At the scalar-relativistic r2SCAN level, an isolated pair of neutral B and Se atoms (lowest electronic state found) shows an E(next) − E(lowest) for the electron configurations found at R = 0.45 Å of 0.65 eV, an E(next) − E(lowest) for the electron configurations found at R = 0.5 Å of 0.60 eV, an E(next) − E(lowest) for the electron configurations found at R = 0.6 Å of 0.53 eV and an E(next) − E(lowest) for the electron configurations found at R = 0.7 Å of 0.86 eV. According to scalar-relativistic r2SCAN, a pair of neutral Si and Y atoms in vacuum (lowest-energy electronic state found) has an E(next) − E(lowest) for the electron configurations found at R = 0.6 Å of 0.57 eV, an E(next) − E(lowest) for the electron configurations found at R = 0.7 Å of 0.50 eV, an E(next) − E(lowest) for the electron configurations found at R = 0.8 Å of 0.90 eV, an E(next) − E(lowest) for the electron configurations found at R = 0.9 Å of 0.17 eV, an E(next) − E(lowest) for the electron configurations found at R = 1 Å of 0.31 eV and an E(next) − E(lowest) for the electron configurations found at R = 1.1 Å of 0.84 eV. At the scalar-relativistic r2SCAN level, a pair of neutral P and V atoms in vacuum (lowest-energy electronic state found) shows an E(next) − E(lowest) for the electron configurations found at R = 0.3 Å of 0.61 eV, an E(next) − E(lowest) for the electron configurations found at R = 0.35 Å of 0.11 eV, an E(next) − E(lowest) for the electron configurations found at R = 0.4 Å of 0.68 eV, an E(next) − E(lowest) for the electron configurations found at R = 0.6 Å of 0.91 eV, an E(next) − E(lowest) for the electron configurations found at R = 0.7 Å of 0.34 eV and an E(next) − E(lowest) for the electron configurations found at R = 0.8 Å of 0.22 eV. According to scalar-relativistic r2SCAN, a pair of neutral Te and Hg atoms in vacuum (lowest-energy electronic state found) has an E(next) − E(lowest) for the electron configurations found at R = 0.45 Å of 0.11 eV, an E(next) − E(lowest) for the electron configurations found at R = 0.5 Å of 0.03 eV, an E(next) − E(lowest) for the electron configurations found at R = 0.6 Å of 0.42 eV, an E(next) − E(lowest) for the electron configurations found at R = 0.7 Å of 0.26 eV, an E(next) − E(lowest) for the electron configurations found at R = 0.8 Å of 0.05 eV and an E(next) − E(lowest) for the electron configurations found at R = 0.9 Å of 0.78 eV. At the scalar-relativistic r2SCAN level, a pair of neutral Cu and Ba atoms in vacuum (lowest-energy electronic state found) shows an E(next) − E(lowest) for the electron configurations found at R = 1.6 Å of 0.33 eV, an E(next) − E(lowest) for the electron configurations found at R = 1.8 Å of 0.30 eV, an E(next) − E(lowest) for the electron configurations found at R = 2 Å of 0.04 eV, an E(next) − E(lowest) for the electron configurations found at R = 2.2 Å of 0.21 eV and an E(next) − E(lowest) for the electron configurations found at R = 2.4 Å of 0.42 eV. At the scalar-relativistic r2SCAN level, a pair of neutral Al and Pb atoms in vacuum (lowest-energy electronic state found) shows an E(next) − E(lowest) for the electron configurations found at R = 0.45 Å of 0.62 eV, an E(next) − E(lowest) for the electron configurations found at R = 0.5 Å of 0.41 eV, an E(next) − E(lowest) for the electron configurations found at R = 0.6 Å of 0.89 eV, an E(next) − E(lowest) for the electron configurations found at R = 0.9 Å of 0.40 eV, an E(next) − E(lowest) for the electron configurations found at R = 1 Å of 0.25 eV and an E(next) − E(lowest) for the electron configurations found at R = 1.1 Å of 0.67 eV. At the scalar-relativistic r2SCAN level, a pair of neutral Au and Tl atoms in vacuum (lowest-energy electronic state found) shows an E(next) − E(lowest) for the electron configurations found at R = 0.5 Å of 0.80 eV, an E(next) − E(lowest) for the electron configurations found at R = 0.6 Å of 0.05 eV, an E(next) − E(lowest) for the electron configurations found at R = 0.7 Å of 0.93 eV, an E(next) − E(lowest) for the electron configurations found at R = 0.8 Å of 0.96 eV, an E(next) − E(lowest) for the electron configurations found at R = 1.4 Å of 0.07 eV and an E(next) − E(lowest) for the electron configurations found at R = 1.5 Å of 0.39 eV. According to scalar-relativistic r2SCAN, a pair of neutral C and Pt atoms in vacuum (lowest-energy electronic state found) has an E(next) − E(lowest) for the electron configurations found at R = 0.7 Å of 0.82 eV.